compound; symmetry; system; functional; remark; result
zinc-blende GaSb; -; antimony on the gallium site (SbGa), charge 0, atom: Sb with 4 Sb at 2.90 to 2.93 Å, part of the defect; PBEsol ΔSCF on r2SCAN geometries; "such values missed their lab check, which had only other elements; one k-point can split like atoms by about 0.3 eV; less sure, as charge may have moved towards the hole"; Sb 3d binding energy shift with respect to the pristine bulk 0.33 eV
α-Ge; -; arsenic–antimony defect pair (AsGe–SbGe), at the measured lattice, charge 0, atom: Sb with 3 Ge at 2.62 to 2.63 Å, part of the defect; HSE06 ΔSCF on r2SCAN geometries; "such values missed their lab check, which had only other elements; one k-point can split like atoms by about 0.3 eV"; Sb 3d core-level binding energy shift relative to substitutional Sb on the Ge site in charge state +1 -0.93 eV
rutile GeO2; P4_2/mnm, No. 136; antimony–vacancy defect pair (SbGe–VO), charge +1, atom: Sb with 5 O at 2.00 to 2.11 Å, part of the defect; PBEsol ΔSCF on r2SCAN geometries; such values missed their lab check, which had only other elements; Sb 3d core-level binding energy shift relative to substitutional Sb on the Ge site in charge state +1 -1.03 eV